Simulation summary

When a Zn atom (bonded to 4 O; 3.44 Å from the defect) at interstitial H (charge +1; as a hydroxyl; nearest metals Ga at 2.4 Å, Zn at 2.5 Å, Zn at 2.6 Å, Zn at 2.8 Å and Ga at 2.9 Å) in a-Ga-Zn-O (cation ratio Ga:Zn = 1:2) is calculated with r2SCAN (remark: not checked against measurements; a learned potential made the glass; includes a lasting rearrangement of the glass; without the cell's charged background, about 0.2 eV higher per unit of positive charge; with the core hole its sign may differ), the initial-state Zn 1s core-level binding energy shift relative to the Zn average in the defect-free film is 0.10 eV and the Zn 1s binding energy shift without final-state effects, relative to the same atom in the absence of the defect is -0.20 eV.
We ran r2SCAN on a Zn atom (bonded to 4 O; 3.72 Å from the defect) at an O vacancy with one H 3.0 Å away (charge -1; as H on metal; the missing O was bonded to 2 Ga and 2 Zn; the metals nearest to the vacant site are Ga at 1.1 Å, Ga at 1.7 Å, Zn at 2.5 Å, Ga at 3.2 Å and Zn at 3.4 Å) in a-Ga-Zn-O (cation ratio Ga:Zn = 2:1) (remark: not checked against measurements; a learned potential made the glass; metals trap two of the electrons; includes a lasting rearrangement of the glass; without the cell's charged background, about 0.2 eV higher per unit of positive charge; with the core hole its sign may differ) and found that its initial-state Zn 1s core-level binding energy shift relative to the Zn average in the defect-free film is 0.22 eV and its Zn 1s binding energy shift without final-state effects, relative to the same atom in the absence of the defect is 0.15 eV.
When a Zn atom (bonded to 4 O; 3.74 Å from the defect) at an O vacancy (charge +2; the missing O was bonded to 1 In and 2 Ga; nearest metals Ga at 2.1 Å, Ga at 2.2 Å, In at 2.8 Å, In at 3.4 Å and In at 3.5 Å) in amorphous InGaZnO_x (In/Ga/Zn molar ratio 3/1/1) is calculated with r2SCAN (remark: not checked against measurements; a learned potential made the glass; without the cell's charged background, about 0.2 eV higher per unit of positive charge; with the core hole its sign may differ), the initial-state Zn 1s core-level binding energy shift relative to the Zn average in the defect-free film is -0.13 eV and the Zn 1s binding energy shift without final-state effects, relative to the same atom in the absence of the defect is 0.12 eV.
We ran r2SCAN on a Zn atom (bonded to 4 O; 3.83 Å from the defect) at an O vacancy holding one H (charge +1; as H on metal; the missing O was bonded to 2 In and 2 Zn; nearest metals In at 1.9 Å, Zn at 2.0 Å, Zn at 2.2 Å, In at 3.0 Å and Ga at 3.0 Å) in amorphous In-Ga-Zn oxide (In:Ga:Zn = 1:1:4) (remark: not checked against measurements; a learned potential made the glass; without the cell's charged background, about 0.2 eV higher per unit of positive charge; with the core hole its sign may differ) and found that its initial-state Zn 1s core-level binding energy shift relative to the Zn average in the defect-free film is -0.20 eV and its Zn 1s binding energy shift without final-state effects, relative to the same atom in the absence of the defect is -0.06 eV.
We ran r2SCAN on a Zn atom (bonded to 3 O; to 4 O without the defect; 2.06 Å from the defect) at an O vacancy (charge 0; the missing O was bonded to 1 In, 2 Ga and 1 Zn; nearest metals In at 1.6 Å, Ga at 2.0 Å, Zn at 2.1 Å, Ga at 2.2 Å and Zn at 3.6 Å) in amorphous InGaZnO_x (In/Ga/Zn molar ratio 1/3/2) (remark: not checked against measurements; a learned potential made the glass; with the core hole its sign may differ) and found that its initial-state Zn 1s core-level binding energy shift relative to the Zn average in the defect-free film is 0.75 eV and its Zn 1s binding energy shift without final-state effects, relative to the same atom in the absence of the defect is 0.59 eV.
We ran r2SCAN on a Zn atom (bonded to 2 O and 1 H; to 4 O without the defect; 1.73 Å from the defect) at interstitial H (charge -1; as H on metal; nearest metals Zn at 1.7 Å, Zn at 1.7 Å, Zn at 1.9 Å, Zn at 3.1 Å and Zn at 3.2 Å) in a-In-Zn-O (cation ratio In:Zn = 1:5) (remark: not checked against measurements; a learned potential made the glass; usually not the lowest form at this charge; without the cell's charged background, about 0.2 eV higher per unit of positive charge; with the core hole its sign may differ) and found that its initial-state Zn 1s core-level binding energy shift relative to the Zn average in the defect-free film is 1.88 eV and its Zn 1s binding energy shift without final-state effects, relative to the same atom in the absence of the defect is 1.39 eV.
We ran r2SCAN on a Zn atom (bonded to 4 O; 3.73 Å from the defect) at an O vacancy with one H 4.4 Å away (charge +1; as H on metal; the missing O was bonded to 2 Ga and 1 Zn; the metals nearest to the vacant site are Ga at 1.8 Å, Ga at 2.0 Å, Zn at 2.7 Å, Zn at 2.9 Å and Zn at 3.2 Å) in amorphous InGaZnO4 (cooled at 3 K/ps) (remark: not checked against measurements; a learned potential made the glass; without the cell's charged background, about 0.2 eV higher per unit of positive charge; with the core hole its sign may differ) and found that its initial-state Zn 1s core-level binding energy shift relative to the Zn average in the defect-free film is 0.03 eV and its Zn 1s binding energy shift without final-state effects, relative to the same atom in the absence of the defect is -0.05 eV.
We ran r2SCAN on a Zn atom (bonded to 4 O; 2.65 Å from the defect) at an O vacancy with one H 3.1 Å away (charge -1; as H on metal; the missing O was bonded to 1 Ga and 2 Zn; the metals nearest to the vacant site are Zn at 1.6 Å, Ga at 1.6 Å, Zn at 2.2 Å, Zn at 2.6 Å and In at 3.3 Å) in amorphous In-Ga-Zn oxide (In:Ga:Zn = 2:1:1) (remark: not checked against measurements; a learned potential made the glass; the structure isn't a minimum in HSE06; it may ionize in a larger cell; metals trap two of the electrons, and in HSE06 such forms are almost never as stable as charge +1; without the cell's charged background, about 0.2 eV higher per unit of positive charge; with the core hole its sign may differ) and found that its initial-state Zn 1s core-level binding energy shift relative to the Zn average in the defect-free film is -0.10 eV and its Zn 1s binding energy shift without final-state effects, relative to the same atom in the absence of the defect is 0.20 eV.
We ran r2SCAN on a Zn atom (bonded to 4 O; 3.89 Å from the defect) at an O vacancy (charge +2; the missing O was bonded to 3 In and 1 Zn; nearest metals In at 2.1 Å, In at 2.4 Å, In at 2.7 Å, Zn at 2.8 Å and Zn at 3.4 Å) in amorphous InGaZnO_x (In/Ga/Zn molar ratio 2/1/3) (remark: not checked against measurements; a learned potential made the glass; includes a lasting rearrangement of the glass; without the cell's charged background, about 0.2 eV higher per unit of positive charge; with the core hole its sign may differ) and found that its initial-state Zn 1s core-level binding energy shift relative to the Zn average in the defect-free film is -0.31 eV and its Zn 1s binding energy shift without final-state effects, relative to the same atom in the absence of the defect is 0.10 eV.
We ran r2SCAN on a Zn atom (bonded to 4 O; 2.43 Å from the defect) at interstitial H (charge +1; as a hydroxyl; nearest metals Zn at 2.4 Å, Ga at 2.5 Å, In at 2.6 Å, In at 2.8 Å and In at 2.9 Å) in amorphous In-Ga-Zn oxide (In:Ga:Zn = 4:1:1) (remark: not checked against measurements; a learned potential made the glass; without the cell's charged background, about 0.2 eV higher per unit of positive charge; with the core hole its sign may differ) and found that its initial-state Zn 1s core-level binding energy shift relative to the Zn average in the defect-free film is 0.22 eV and its Zn 1s binding energy shift without final-state effects, relative to the same atom in the absence of the defect is 0.27 eV.
We ran r2SCAN on a Zn atom (bonded to 4 O; to 5 O without the defect; 2.30 Å from the defect) at an O vacancy holding one H (charge +1; as H on metal; the missing O was bonded to 1 Ga and 2 Zn; nearest metals Zn at 2.0 Å, Ga at 2.1 Å, Zn at 2.3 Å, Ga at 2.9 Å and Ga at 3.2 Å) in a-Ga-Zn-O (cation ratio Ga:Zn = 1:1) (remark: not checked against measurements; a learned potential made the glass; without the cell's charged background, about 0.2 eV higher per unit of positive charge; with the core hole its sign may differ) and found that its initial-state Zn 1s core-level binding energy shift relative to the Zn average in the defect-free film is 0.68 eV and its Zn 1s binding energy shift without final-state effects, relative to the same atom in the absence of the defect is 0.65 eV.
When a Zn atom (bonded to 4 O; 3.48 Å from the defect) at an O vacancy holding one H (charge -1; as H on metal; the missing O was bonded to 4 In; nearest metals In at 1.8 Å, In at 1.9 Å, In at 2.1 Å, In at 2.8 Å and Ga at 3.7 Å) in amorphous InGaZnO_x (In/Ga/Zn molar ratio 5/1/3) is calculated with r2SCAN (remark: not checked against measurements; a learned potential made the glass; it may ionize in a larger cell; metals trap two of the electrons, and in HSE06 such forms are almost never as stable as charge +1; without the cell's charged background, about 0.2 eV higher per unit of positive charge; with the core hole its sign may differ), the initial-state Zn 1s core-level binding energy shift relative to the Zn average in the defect-free film is 0.49 eV and the Zn 1s binding energy shift without final-state effects, relative to the same atom in the absence of the defect is 0.11 eV.